Computed values

crystal & space group & system & method & remark & result & expt. \\
\hline
EuOH & #166 & - & PBEsol+U & - & highest spin magnetic moment among all atomic sites 5.961 Bohr magnetons & - \\
Be$_2$TeO & #115 & - & HSE & doubtful: it includes the strain energy of another functional's geometry & alloy formation enthalpy from the F$\bar{4}$3m parent compounds BeTe and BeO 756.7 meV per atom & - \\
Mg$_3$SSe$_2$ & #156 & - & r²SCAN & - & lowest ω$_{opt}$(Γ) (< 0 if imaginary) 35.48 cm⁻¹ & - \\
ZnBe$_3$Se$_3$Te & #6 & - & WC & doubtful: it includes the strain energy of another functional's geometry & formation energy -0.61 eV/atom & - \\
AlGaNP & #26 & - & SCAN+rVV10 & - & electron band mass 0.28 m₀ & - \\
FrAtBrCl & #160 & - & HSEsol & - & theoretical band gap 2.79 eV & - \\
Ga3BP4 & Amm2 & - & r²SCAN & - & cell parameter a 3.692 Å; b-axis lattice constant 7.399 Å; c-axis length 10.53 Å; theoretical density 3.970 g/cm3; mean nearest-neighbor separation 2.177 Å & - \\
CuLa$_2$ & #140 & - & r²SCAN & - & formation energy -0.05 eV/atom & - \\
Al$_2$Co$_5$La & #139 & - & PET-OMat-S (machine-learned potential) & - & formation energy -0.07 eV/atom & - \\
Li2O & P42/mnm & -2.4% biaxial strain in the (110) plane & GGA-PBEsol & - & static relative permittivity 7.3 & unstrained Li2O (Fm-3m): static permittivity 8.1 (single crystal, 298 K) \\
ZnAg$_2$SiS$_2$Se$_2$ & #5 & - & r²SCAN & - & formation energy -0.52 eV/atom & - \\
In$_3$MgSr$_2$ & #8 & - & AM05 & - & formation energy -0.46 eV/atom & - \\
Sr2ZnTe2F2 & P-4m2 & +2.4% biaxial strain in the (100) plane & TM & - & average volume per atom 24.3 Å3/atom & - \\
WNb$_3$O$_8$ & #221 & - & r²SCAN & - & electronic density of states near the Fermi level (within about 0.4 eV) 1.091 states/eV per atom & - \\
Ta$_2$SiC & #194 & - & OFR2 & - & electronic density of states near the Fermi level (within about 0.2 eV) 0.322 states/eV per atom & - \\
WSi & P4/nmm & - & vdW-DF3-opt2 & without LO-TO splitting & maximum zone-center phonon frequency (no LO-TO splitting) 376 cm⁻¹ & - \\
Cu$_2$LaMg & #225 & ε$_{biax}$ = +2.4% in the (111) plane & r2SCAN+SOC & doubtful & strain-induced change in total energy 2.121 meV per atom & - \\
Ca4AsTe2Cl & I4/mmm & - & HSE & - & theoretical band gap 2.35 eV & - \\
magnesium iron hydride & #225 & under 5 GPa & GGA-PBEsol & - & cell parameter a 6.224 Å; theoretical density 3.044 g/cm3; mean nearest-neighbor separation 1.690 Å; minimum first-shell distance around H 1.544 Å; d$_{max}$ from H to its first coordination shell 1.544 Å; ΔV/V -5.198 % & Mg2FeH6 (Fm-3m) at ambient pressure: density 2.72 g/cm³; Mg2FeH6 (K2PtCl6 type, Fm-3m) at ambient pressure: a = 6.446 Å \\
HgZn3Se4 & R3m & - & HSE & - & theoretical smallest direct gap 1.152 eV & - \\
Al4PAsSb2 & I-4 & - & DFT-LDA & - & average volume per atom 24.5 Å3/atom & - \\
SnPbSSe & #10 & - & r²SCAN & without LO-TO splitting & maximum zone-center phonon frequency (no LO-TO splitting) 204 cm⁻¹ & - \\
Ge3Sn3Se2Te4 & C2/m & - & GGA-PBEsol & - & formation energy -0.22 eV/atom & - \\
RhTi$_2$N & #166 & - & GGA-PBEsol & - & formation energy -1.28 eV/atom & - \\